DFT-PBEsol predicts that Ba<sub>2</sub>TiSnO<sub>6</sub> (P4/mmm, No. 123) (ε<sub>biax</sub> = +3% in the (001) plane, all other strains zero) (remark: doubtful) has a hole mass (harmonic mean over directions) of 1.099 m_e and an energy relative to the unstrained cell of 25.49 meV/atom. DFT-PBE predicts that In2GeSiO7 (Cm) (-1.2% biaxial strain in the (010) plane) (remark: doubtful) has a hole mass (harmonic mean over directions) of 1.873 m_e. optB88-vdW gives Sn<sub>4</sub>S<sub>2</sub>TeSe (Pm, No. 6) (ε<sub>biax</sub> = -1.2% in the (001) plane) a hole mass (harmonic mean over directions) of 0.571 m_e. DFT-PBE predicts that Ag<sub>6</sub>SiMoO<sub>8</sub> (R3, No. 146) (remark: doubtful) has a hole mass (harmonic mean over directions) of 3.836 m_e. DFT-PBEsol gives an isolated sheet of ordered W<sub>0.5</sub>Mo<sub>0.5</sub>O<sub>3</sub> a hole mass (harmonic mean over directions) of 1.191 m_e. GFN1-xTB (tight binding) predicts that GeSnSi<sub>4</sub>N<sub>8</sub> (P1, No. 1) (uniaxially strained by -2.4% along [100]) (remark: doubtful) has a hole mass (harmonic mean over directions) of 2.396 m_e. DFT-PBE predicts that GaAlAsSb (R3m, No. 160) (remark: doubtful: the gap is so narrow that the bands may be inverted) has a hole mass (harmonic mean over directions) of 0.082 m_e. DFT-PBEsol gives Rb<sub>2</sub>GeSe<sub>3</sub> (C2/m, No. 12) (ε<sub>biax</sub> = +3% in the (001) plane, all other strains zero) (remark: doubtful) a hole mass (harmonic mean over directions) of 1.840 m_e. DFT-PBE gives Pb<sub>3</sub>Mg<sub>3</sub>S<sub>2</sub>Se<sub>4</sub> (P4mm, No. 99) a hole mass (harmonic mean over directions) of 0.348 m_e. DFT-PBEsol gives Au<sub>2</sub>ZnSiS<sub>4</sub> (I-42m, No. 121) (remark: doubtful: the gap is so narrow that the bands may be inverted) a hole mass (harmonic mean over directions) of 0.168 m_e. DFT-PBE predicts that SrPbSn<sub>2</sub>O<sub>6</sub> (P4/mmm, No. 123) (remark: doubtful) has a hole mass (harmonic mean over directions) of 1.341 m_e. GLLB-SC gives GaAlPAs (P3m1, No. 156) (ε<sub>biax</sub> = -0.5% in the (0001) plane) a hole mass (harmonic mean over directions) of 0.250 m_e. rev-vdW-DF2 gives Ga4TeSe2S (Cm) a hole mass (harmonic mean over directions) of 0.298 m_e. r2SCAN+D4 predicts that Mg<sub>2</sub>CdZn<sub>3</sub>O<sub>6</sub> (P3m1, No. 156) (ε<sub>biax</sub> = -2.4% in the (11-20) plane) has a hole mass (harmonic mean over directions) of 1.169 m_e. GLLB-SC gives fluorite-type magnesium fluoride a hole mass (harmonic mean over directions) of 2.300 m_e. PBE+D2 gives an isolated sheet of InS (indium monosulfide) (in-plane uniaxial ε = +0.8%, ⊥ shortest lattice translation) (remark: doubtful) a hole mass (harmonic mean over directions) of 3.751 m_e.